DFT (r2SCAN) run on trigonal BaBAsO₅ [P3₁21, #152] finished: spontaneous polarisation = 0.0 μC/cm²
r2SCAN+U run on hexagonal SrNiO₃ (strontium nickelate) [P6₃mc, #186] finished: spontaneous polarisation = 22.3 μC/cm², upper bound on the polarization switching barrier = 1.6 meV per atom, polar double-well depth (upper bound) = 1.6 meV per atom, ideal polarisation reversal field (upper limit) = 1.4 MV/cm, excess energy of the non-polar reference phase over the polar crystal = 1.6 meV per atom
DFT (r2SCAN) run on orthorhombic Mg₂ZnSe₂S [Cmc2₁, #36] finished: spontaneous polarisation = 52.8 μC/cm², upper bound on the polarization switching barrier = 90.8 meV per atom, polar double-well depth (upper bound) = 90.8 meV per atom, ideal polarisation reversal field (upper limit) = 23.0 MV/cm, excess energy of the non-polar reference phase over the polar crystal = 90.8 meV per atom
DFT (r2SCAN) run on rhombohedral Zn₃Ga₂Se₆ [R3, #146] finished: spontaneous polarisation = 57.5 μC/cm², upper bound on the polarization switching barrier = 137 meV per atom, polar double-well depth (upper bound) = 137 meV per atom, ideal polarisation reversal field (upper limit) = 39.3 MV/cm, excess energy of the non-polar reference phase over the polar crystal = 137 meV per atom
DFT (r2SCAN) run on Ca2AgBiS4 [Fmm2] finished: spontaneous polarisation = 19.5 μC/cm², upper bound on the polarization switching barrier = 4.7 meV per atom, polar double-well depth (upper bound) = 4.7 meV per atom, ideal polarisation reversal field (upper limit) = 2.7 MV/cm, excess energy of the non-polar reference phase over the polar crystal = 4.7 meV per atom
r2SCAN+rVV10 run on monoclinic KLaSiSe₄ [P2₁, #4] finished: spontaneous polarisation = 7.1 μC/cm², upper bound on the polarization switching barrier = 2.0 meV per atom, polar double-well depth (upper bound) = 2.0 meV per atom, ideal polarisation reversal field (upper limit) = 2.5 MV/cm, excess energy of the non-polar reference phase over the polar crystal = 2.0 meV per atom
r2SCAN+U run on triclinic Bi₄MnFe₃O₁₂ [P1, #1] finished: spontaneous polarisation = 101 μC/cm², upper bound on the polarization switching barrier = 46.5 meV per atom
DFT (r2SCAN) run on monoclinic NaVO₂F₂ [P2₁, #4] finished: spontaneous polarisation = 17.6 μC/cm², upper bound on the polarization switching barrier = 1.1 meV per atom, polar double-well depth (upper bound) = 1.1 meV per atom, ideal polarisation reversal field (upper limit) = 1.2 MV/cm, excess energy of the non-polar reference phase over the polar crystal = 1.1 meV per atom